MgHfBi (I4/mmm), Zr substituting for Hf, 1 in 10 / r²SCAN+SOC / density of states within about 0.4 eV of the Fermi level: 0.422 states/eV per atom